Calculated properties

GGA-PBEsol gives V_Fe⁰ in rhombohedral bismuth ferrite (R3c, No. 161) (30-site supercell, all Δμ = 0 relative to the elemental phases) (remark: doubtful: it includes the strain energy of another functional's geometry) a formation energy of 2.89 eV.
PET-OMat-S (machine-learned potential) predicts that V_In⁰ in Cu2InAlSe4 (P-3m1, No. 164) (32-site supercell, all Δμ = 0 relative to the elemental phases) has a formation energy of 2.71 eV.
GGA-PBE gives a neutral S vacancy (3-fold site) in La4MgOS6 (P63mc) (24-atom cell, from the pure elements) a formation energy of 4.01 eV.
SevenNet-l3i5+D3(BJ) (machine-learned potential) gives a neutral O vacancy (next to 3 Mg and 1 Sn) in SnMgO2 (P21/m) (32-atom cell, from the pure elements) a formation energy of 4.58 eV.